Calculated properties

compound; theory; remark; highest occupied level relative to the bulk valence band maximum [eV]; lowest empty level relative to the bulk conduction band minimum [eV]
Σ59 (553)[1-10] symmetric tilt grain boundary in diamond-cubic Si; r²SCAN; "from thin grains and few k-points, so it can be tenths of an eV off; the cell has a built-in field; may depend on the cell's size"; -0.09; -0.07